Calculated properties

Calculations on tetrakis(dimethylamido)hafnium adsorbed on a full inhibitor layer of benzenethiol (bound by PhSH → C6H5* + S* + ½ H2; 1.9 per nm²), less one molecule per cell, on clean (0001) facet of Ru (1.57 nm² supercell) with r2SCAN+rVV10 yield a shortest adsorbate–surface N–Ru distance (N of the adsorbate, Ru of the surface) of 2.26 Å, a closest Hf···S contact, Hf of the molecule to S of an inhibitor of 2.75 Å, a Δz of the precursor's Hf from the undisturbed layer's top heavy atom, positive above it of 1.4 Å and a net molecular charge in the adsorbed state (Bader partitioning) of 0.16 e.

With RPBE, we obtain for nickel-site cobalt in nickel monoaluminide (NiAl) in Pm-3m (remark: it's magnetic in only some functionals) a μ_Co of the defect atom (local, > 0 if aligned with the cell moment) of 0.00 μB.

With LAK, we obtain for interstitial H in a stack of amorphous ZrO2 between TiN(001) electrodes (8.4 Å from the electrode's outer plane at interface 1, in the amorphous ZrO2, 8.6×10¹³ per cm²) (remark: one site in one model; includes a wider rearrangement of the stack; only one void was searched; not checked against measurements) a formation energy at the metal gate Fermi level, chemical potential from H2 molecules of -0.72 eV.

Calculations on the splitting of a free WF(OH) molecule into neutral W(OH) and F fragments with B2GP-PLYP-D3(BJ)//ωB97X-D3(BJ) (remark: not checked against measurements; a ground state's spin is unsure) yield a bond dissociation energy (BDE) at 0 K of 6.42 eV.

With r2SCAN+rVV10//rev-vdW-DF2, we obtain for the conversion of surface-bound Al(CH3)2 and MoF6 into surface-bound Al(CH3)2F and MoF5 on Mo(110) (remark: the same calculation in rev-vdW-DF2 missed its lab check; an adsorbed state has a lower form, perhaps behind a barrier; only an estimate, as no saddle converged; the top lies below the separated reactants or products) an E_act vs. separately adsorbed reactants of -0.31 eV.

With PBEsol, we obtain for P_Rh at the Σ3 (111)[1-10] STGB in CsCl-type RhAl (solute coverage of one atom per 0.61 nm²) (remark: not checked against measurements; the fracture surfaces are metastable) a ΔW_sep per solute atom (Rice-Wang), solute at the most stable site of either fracture surface, negative for embrittlement of -1.41 eV.

Calculations on the gas-phase reaction GaH(NMe2)2 → GaH(NMe2) + NMe2 with CCSD(T)//PBE0-D3(BJ) (remark: not checked against measurements) yield a BDE_298 of 323.4 kJ mol⁻¹.

With r2SCAN + spin-orbit coupling + Boltzmann transport, we obtain for Ag2 Si2 Sr1 in I4/mmm (remark: the same calculation in r2SCAN missed its lab check) a ρph along the a axis at 673 K of 29.5 μΩ-cm, a c-axis phonon-limited resistivity at 673 K of 18.9 μΩ-cm and a directionally averaged electron-phonon resistivity at 673 K of 24.9 μΩ-cm.

With transition-state theory on ωB97M-V//r2SCAN+rVV10, we obtain for the reaction SiH2Cl2(g) → SiHCl2* + H* (dissociative adsorption; SiHCl2 goes to the Ge atom and H to the Si atom) at the two atoms of one dimer (bare Si and bare Ge) on H/Si(001)-(2×1), H-covered everywhere but the reaction site (2.36 nm² surface cell) (remark: r2SCAN+rVV10 missed its lab check on barriers) a log10 of the gas-surface reaction rate in s⁻¹ per free site at a reactant gas pressure of 1 Torr and 400 °C of 1.8, a log10 of the gas-surface reaction rate in s⁻¹ per free site at a reactant gas pressure of 1 Torr and 600 °C of 1.7, a log10 of the gas-surface reaction rate in s⁻¹ per free site at a reactant gas pressure of 1 Torr and 800 °C of 1.7, a log10 of the gas-surface reaction rate in s⁻¹ per free site at a reactant gas pressure of 1 Torr and 1000 °C of 1.7, a log10 k (s⁻¹) for barrier crossing from the adsorbed state, 400 °C of 10.0 and a log10 k (s⁻¹) for barrier crossing from the adsorbed state, 600 °C of 10.5.

Calculations on perovskite SrTiO3 with 1 Ti replaced by Hf in a supercell of 8 formula units (stress-free, space group R3, pseudocubic axes a ≤ b ≤ c, single domain at 0 K and fixed strain) with LDA (remark: the same calculation in r2SCAN+rVV10 missed its lab check; the cell is polar, so this may be a frozen ferroelectric's response; omits the quantum motion that keeps real SrTiO3 non-polar) yield a Tr(ε_static)/3 of 128, a static εr (E ∥ a) of 128, a static permittivity εb of 128 and a c-axis static dielectric constant of 128.

With rev-vdW-DF2//r2SCAN+rVV10, we obtain for the reaction HF(g) → HF(surface, split or whole) on originally adsorbate-free Si(100) with buckled dimer rows in p(2×2) order, with 3.4 HF nm⁻² added by adsorption (1.18 nm² surface cell) (remark: r2SCAN+rVV10 missed its lab check on metals) a ΔEr averaged over coverage from 0 to this value of -2.86 eV and a mean energy change of the reaction on going from 1.7 nm⁻² to this coverage of -2.89 eV.

Calculations on an isolated neutral N–K atom pair (energies in the center-of-mass system, collision at zero impact parameter, lowest state found) with scalar-relativistic MP2 (remark: not checked against measurements) yield a closest-approach distance at 1000 eV of 0.334 Å and a closest-approach distance at 3000 eV of 0.2022 Å.